DFT results

Crystal & Space group & Case & observed & Theory & Remark & Result \\
\hline
ZnN2O2F4 & C2/m & - & - & the Bethe-Salpeter equation for an X-ray absorption spectrum (on r²SCAN's bands) & - & σ$_{abs}$ at the first N K-edge XAS peak (BSE) 16.99 Mb \\
Hf3TiN4 & I4/mmm & - & - & DFT-PBEsol & - & ρ 12.11 g/cm³; decomposition energy ΔE$_d$ (compound minus competing phases) 33 meV/atom; density of states at the Fermi level 0.36 per eV per atom \\
AuSb2 & Pa-3 & (100) surface & - & r²SCAN+rVV10 & - & work function Φ 4.6 eV \\
trigonal Pb$_3$BiTe$_2$ & P$\bar{3}$m1, No. 164 & - & - & r²SCAN+rVV10, for the best-conducting or the mean polarisation & above a zero of ε1 at 0.94 eV that is too damped to count & lowest plasmon energy for the most conductive or the average polarisation 5.46 eV \\
rhombohedral Lu$_2$O$_3$ & R$\bar{3}$c, No. 167 & temperature: 300, mass of: Lu, mass: 45.0 & - & Boltzmann equation in r²SCAN, with Lu's mass set to 45 & - & wave-like tunneling fraction of the lattice thermal conductivity at 300 K from the Boltzmann transport equation in r2SCAN with the mass of one element altered 2.62 %; four-phonon contribution to the total scattering rate of heat-carrying phonons at 300 K with one element's mass modified (BTE, r2SCAN) 3.4 %; mean free path above which phonons carry half of the heat at 300 K (Boltzmann transport equation, r²SCAN, altered mass for one element) 63.4 nm; κ$_{ph}$,a (300 K, r2SCAN BTE, modified mass for one atomic species) 17.50 W/(m K); r2SCAN lattice thermal conductivity κ$_{lat}$ in the b direction at 300 K from the Boltzmann transport equation with one element's mass altered 17.50 W/(m K); phonon thermal conductivity in the c direction at 300 K from the BTE with r2SCAN force constants and one element assigned a different mass 16.06 W/(m K) \\
tetragonal YBi$_2$O$_3$Cl$_3$ & P4/nmm, No. 129 & wavelength: 248, thickness: 2000, diameter: 80, bias: 5, gap: HSE06, bands: semilocal & - & AMSET (on r²SCAN's bands) & - & μ$_e$ in the photodiode 22.8 cm²/(V s); hole mobility in the photodiode 6.2 cm²/(V s) \\
rhombohedral Ca$_2$Bi$_2$TeI$_2$ & R$\bar{3}$m, No. 166 & - & - & HSE06+D3 & without spin-orbit coupling & computed electronic band gap 0.9 eV \\
Bi2NiMnO6 & C2/c & - & - & r²SCAN+U & - & energy of the next band above the CBM at the same k-point, relative to the CBM 0.74 eV; minimum splitting between the top two valence bands near the VBM 0.00 eV; m$_h$* along the lightest direction 1.44 m0; highest hole effective mass in any crystal direction 4.98 m0; splitting between the spin-up and spin-down valence band maxima 0.08 eV; separation ΔE between the top valence band and the next lower band at the hole band edge 0.24 eV \\
tetragonal Bi$_2$Se$_2$Cl$_7$ & P4/n, No. 85 & - & - & r²SCAN+D4, an upper bound & - & energy gain from the polar distortion 0.0 meV/atom; barrier height ΔE for switching the polarization from +P to −P 0.0 meV/atom \\
orthorhombic ZnMnS$_2$ & Pmc2$_1$, No. 26 & - & - & DFT-HSE06 & - & computed electronic band gap 3.5 eV \\
rhombohedral Si$_3$O$_6$I & R$\bar{3}$m, No. 166 & - & - & G₀W₀@r²SCAN & - & computed E$_g$,dir − E$_g$ (G0W0, no excitonic effects) 0.00 eV \\
tetragonal Mg$_5$Ag$_2$Sb$_4$ & P$\bar{4}$2m, No. 111 & - & - & DFT-r2SCAN & - & ρ 4.66 g/cm³; decomposition energy ΔE$_d$ (compound minus competing phases) 33 meV/atom; atomization energy per atom 2.58 eV per atom \\
tetragonal Bi₂IrHf₅ & I4/mcm & gap: HSE06 & - & r²SCAN, with independent particles & - & thickness giving an optical density (OD) of 3 at a wavelength of 193 nm 41 nm; optical constant n of the film at a wavelength of 193 nm 1.94; extinction coefficient k of the film at 193 nm 2.56 \\
CaO2 & C2/c & - & CaO2 (I4/mmm): formation enthalpy -659.4 kJ/mol (298 K) & r²SCAN+rVV10 & - & E$_f$ -2.2 eV per atom \\
orthorhombic CuPdO$_2$ & Pmna, No. 53 & - & - & Meep, on r²SCAN+U with the gap of HSE06 & - & wire-grid polarizer extinction ratio at 365 nm 20.8 dB; wire grid polarizer transmission (365 nm) 70 % \\
CsCl-type RuSi & Pm-3m & - & - & DFT-PBEsol & - & ρ(300 K) for 8 nm × 8 nm wire 23.3 μΩ cm \\
orthorhombic Y$_3$AlTe$_4$Se$_2$ & Cmc2$_1$, No. 36 & - & - & r²SCAN+rVV10 & - & total magnetic moment per atom 0.0 μB/atom \\
Cs2MgSnCl6 & Fm-3m & temperature: 600, bands: hse06, carriers: holes, doping: 19 & - & phonons at Γ and the response to a field (r²SCAN) & - & static permittivity entered in the AMSET transport calculation 14.8; effective phonon energy for polar optical scattering 27 meV \\
monoclinic MnPdO$_4$ & P2/m, No. 10 & - & - & r²SCAN+U & - & modulus of elasticity in shear 116 GPa; tensile modulus 296 GPa \\
hexagonal HfS$_2$ & P6$_3$/mmc, No. 194 & - & - & optB86b-vdW & - & total magnetic moment per atom 0.0 μB/atom \\
orthorhombic Sc$_4$Si$_3$Se & Cmcm, No. 63 & spin-orbit: if heavy & - & DFT-r2SCAN & - & line resistivity at 8 nm linewidth and 300 K (square cross-section, r2SCAN with any spin-orbit coupling correction) 19.6 μΩ cm \\
triclinic Al$_2$Ge$_2$O$_7$ & P$\bar{1}$, No. 2 & - & - & DFT-r2SCAN & - & bulk elastic modulus 236 GPa \\
orthorhombic MoOF$_2$ & Cmcm, No. 63 & - & - & r²SCAN+U+rVV10 & - & site magnetic moment (max.) 0.97 μB; J$_s$ 0.00 T; energy of the lowest non-ferromagnetic order relative to the ferromagnetic state -88 meV per magnetic atom \\
W2Be2C3 & P63/mmc & temperature: 300 & - & Boltzmann equation in PET-MAD, on a structure that the potential relaxed and DFT didn't & - & MLIP-BTE average phonon linewidth normalized by frequency at 300 K 0.34 %; κ$_C$/(κ$_P$ + κ$_C$) at 300 K (phonon BTE, ML potential) 0.16 %; four-phonon scattering fraction for heat-carrying phonons at 300 K (BTE, MLIP) 3.2 %; κ-weighted median phonon MFP (MLIP, BTE, 300 K) 187.1 nm \\